DFT results

Within transition-state theory on r2SCAN+rVV10 (no better than guessing on published processes), the initial uptake of tetrakis(tert-butoxo)hafnium after the inhibitor aniline (100 Pa; a full layer wherever it stays) on uncovered Cu(111) vs. NH2/NH-terminated amorphous Si3N4 (4.3 and 4.3 per nm² respectively) (p_precursor = 10 Pa) (remark: this method missed its lab check on sticking probabilities; first steps on ideal surfaces, not a film's selectivity; one patch of a glass that a learned potential made; the limits are for a further step that takes 1 s or no time; the slab has a lower form; this approach missed its lab check on selectivity; uptake on Cu(111) is rough) is found to have a lower limit of log_10[R_uptake(Cu(111))/R_uptake(Si3N4)] at 150 °C of -42.9, a lower limit of log_10[R_uptake(Cu(111))/R_uptake(Si3N4)] at 250 °C of -35.2, a lower limit of log_10[R_uptake(Cu(111))/R_uptake(Si3N4)] at 350 °C of -1.1, an orders of magnitude by which uptake on Cu(111) is faster than on Si3N4 at 150 °C, upper limit of -31.6, an orders of magnitude by which uptake on Cu(111) is faster than on Si3N4 at 250 °C, upper limit of -26.1 and an orders of magnitude by which uptake on Cu(111) is faster than on Si3N4 at 350 °C, upper limit of 2.6.